Calculated properties

| Crystal | Space group | Case | Functional | Result |
|---|---|---|---|---|
| Bi2RuAlO6 | P4/mmm | - | GGA-PBEsol | volume 11.4 Å³ per atom |
| HfRh₃ | Pm3̄m | -3.6% biaxial strain in the (001) plane, other dimensions held | AM05 | density of states within about 0.2 eV of the Fermi level 0.796 states/eV per atom; mean Fermi velocity 4.751 10⁵ m/s; energy relative to the unstrained cell 74.27 meV/atom; mean in-plane stress, positive in tension -24.65 GPa |